{"compound": "monoclinic gallium sesquioxide", "system": "Li_{i}-C_{O} complex, charge -1, on the O site with 4 Ga at 1.87 to 2.07 Å, atom: Ga with 5 O at 1.92 to 2.20 Å, 1 C at 1.97 Å and 1 Li at 2.25 Å, 2.0 Å from the defect", "method": "r2SCAN", "QTAIM atomic charge of Ga in the ground state [e]": 1.77, "Δq_Bader(Ga) relative to the pristine bulk [e]": -0.23}